First-principles data

r2SCAN meta-GGA run on LaPdAuIn in R3m finished: K0 = 79 GPa
r²SCAN+rVV10 run on C15H9N3O2 in P-1, No. 2 finished: K0 = 14 GPa
r2SCAN meta-GGA run on Hf8C4ON3 in R-3m finished: K0 = 254 GPa
r2SCAN meta-GGA run on SrPtAsO6 in P312 finished: K0 = 116 GPa
r2SCAN meta-GGA run on MgZrAgZn in F-43m, No. 216 finished: K0 = 96 GPa
r²SCAN+rVV10 run on SiNF in Pmn21, No. 31 finished: K0 = 82 GPa
r2SCAN meta-GGA run on Sr2AlGe2 in C2/m finished: K0 = 41 GPa
r2SCAN meta-GGA run on YCuZn2 in Cmcm, No. 63 finished: K0 = 88 GPa
r2SCAN meta-GGA run on YBi2Cu2O4Se2 in I4/mmm finished: K0 = 72 GPa
r2SCAN meta-GGA run on LaMgAl in P-62m, No. 189 finished: K0 = 49 GPa
r2SCAN meta-GGA run on SrRhIr2Ga4 in R-3m, No. 166 finished: K0 = 107 GPa
r2SCAN meta-GGA run on Rh3Pt in Pm-3m, No. 221 finished: K0 = 281 GPa
r²SCAN+U run on Sr3FeScO6 in R-3c, No. 167 finished: K0 = 118 GPa
r²SCAN+rVV10 run on C4H8Br4STe in P-1, No. 2 finished: K0 = 11 GPa
r²SCAN+rVV10 run on BaSrNiIr in R3m, No. 160 finished: K0 = 27 GPa
r2SCAN meta-GGA run on Sc3Pd4Al2 in P-3m1, No. 164 finished: K0 = 118 GPa
r2SCAN meta-GGA run on Y8GeSe3S3 in R-3m, No. 166 finished: K0 = 78 GPa
r2SCAN meta-GGA run on NaYO2 in C2/c finished: K0 = 101 GPa
r²SCAN+rVV10 run on Ta2PdS6 in C2/m, No. 12 finished: K0 = 49 GPa
r2SCAN meta-GGA run on Sc2Pt2In in P4/mbm, No. 127 finished: K0 = 126 GPa
r2SCAN meta-GGA run on ZrNiCuAl in P-3m1, No. 164 finished: K0 = 148 GPa
r²SCAN+rVV10 run on C4H8AgNO3S2 in P21/c, No. 14 finished: K0 = 15 GPa
r2SCAN meta-GGA run on Ba2PdAu6Si in R-3m, No. 166 finished: K0 = 79 GPa
r2SCAN meta-GGA run on La4MgZn2Ga in R-3m, No. 166 finished: K0 = 45 GPa